Computed values

Formula & Symmetry & Case & Theory & Remark & E$_{form}$ [eV] \\
\hline
Al$_6$GaBN$_8$ & #216 & neutral Ga self-interstitial ($\mathrm{Ga_{i}}$), 32-atom supercell, elemental reference states & rSCAN & doubtful: it includes the strain energy of another functional's geometry & 5.1 \\
GaNi$_2$V & #194 & neutral N in an interstitial position ($\mathrm{N_{i}}$), 32-atom supercell, elemental reference states & LDA & doubtful: it includes the strain energy of another functional's geometry & -1.4 \\
Cr$_5$V & #65 & neutral Cr monovacancy ($\mathrm{v_{Cr}}$) (next to 4 Cr and 4 V), V-rich case, periodic cell with 24 atoms & vdW-DF-C09 & doubtful: it includes the strain energy of another functional's geometry & 3.2 \\
Bi$_3$Ga$_3$Sc$_{10}$ & #189 & neutral Sc self-interstitial ($\mathrm{Sc_{i}}$), 32-atom supercell, elemental reference states & PBEsol & - & 1.9 \\
FeCo & #187 & neutral Co monovacancy (VCo), Co-rich case, periodic cell with 36 atoms & SevenNet-0 (machine-learned potential) & - & 2.1 \\
Ta2CrC3 & P-3m1 & neutral Cr vacancy, 48-atom cell, from the pure elements & r2SCAN+rVV10 & doubtful: it includes the strain energy of another functional's geometry & 4.1 \\
Ga$_5$InAsSb$_5$ & #156 & neutral Sb-on-Ga antisite defect (SbGa) (site 5 of 5), 36-atom supercell, elemental reference states & LDA & doubtful: it includes the strain energy of another functional's geometry & 1.6 \\
Mg2Cd3ZnSe6 & Cm & neutral Mg interstitial, 36-atom cell, from the pure elements & PBEsol & - & 0.7 \\
WTi2Si2C5 & R3m & neutral Si-on-W antisite, 40-atom cell, from the pure elements & HSE06 & doubtful: it includes the strain energy of another functional's geometry & -1.0 \\
Ga$_4$BAs$_4$Sb & #160 & neutral As monovacancy (VAs) (site 1 of 4), 40-atom supercell, elemental reference states & vdW-DF2 & - & 0.9 \\
SrZnBiSb & C2/m & neutral Sr vacancy, 32-atom cell, from the pure elements & r2SCAN+SOC & doubtful: it includes the strain energy of another functional's geometry & 2.9 \\
YPd5Ga & P4/mmm & neutral Y vacancy, 28-atom cell, from the pure elements & PBEsol & - & 5.8 \\
Zr$_2$La$_2$O$_5$Te$_2$ & #139 & neutral La-on-Zr antisite defect (LaZr), 33-atom supercell, elemental reference states & r2SCAN+D3(BJ)-ATM & - & 0.6 \\
AlGa$_3$As$_4$ & #160 & neutral As monovacancy (VAs) (site 7 of 8), 48-atom supercell, elemental reference states & SOGGA11 & doubtful: it includes the strain energy of another functional's geometry & 2.9 \\
Cu$_{10}$ZrSr & #47 & neutral Cu monovacancy (VCu) (site 4 of 5), 24-atom supercell, elemental reference states & PBEsol & - & 0.9 \\
Sc$_2$SrTe$_4$ & #11 & neutral Te monovacancy (VTe) (next to 4 Sc), 28-atom supercell, elemental reference states & AM05 & doubtful: it includes the strain energy of another functional's geometry & 3.0 \\
InAu$_{12}$Pd$_3$ & #123 & neutral Pd monovacancy (VPd) (site 1 of 2), 32-atom supercell, elemental reference states & MS1 & doubtful: it includes the strain energy of another functional's geometry & 0.8 \\
Zn$_4$CdMg$_2$O$_7$ & #160 & neutral Zn monovacancy (VZn) (site 3 of 4), 42-atom supercell, elemental reference states & vdW-DF-cx & doubtful: it includes the strain energy of another functional's geometry & 5.6 \\
rock-salt SnSe & - & neutral Sn monovacancy (VSn), Sn-rich case, periodic cell with 32 atoms & MACE-MPA-0 (machine-learned potential) & - & 0.7 \\
Au3Ag & P63/mmc & neutral Ag vacancy, 24-atom cell, Ag-rich & TM & - & 1.2 \\
AgSbTe2 & P-3m1 & neutral Ag-on-Sb antisite (site 2 of 2), 36-atom cell, from the pure elements & TM & doubtful: it includes the strain energy of another functional's geometry & -0.2 \\
tavorite FeLiSO$_4$F & #2 & neutral Li monovacancy (VLi), 32-atom supercell, elemental reference states & PBEsol & - & 2.2 \\
perovskite VScO$_3$ & - & neutral vanadium monovacancy ($\mathrm{v_{V}}$), 40-atom supercell, elemental reference states & HSE06 & doubtful: it includes the strain energy of another functional's geometry & 4.9 \\
NbZr$_3$Si$_4$C$_8$ & #6 & neutral Zr-on-Si antisite defect (ZrSi) (site 4 of 4), 32-atom supercell, elemental reference states & PBEsol & - & 0.2 \\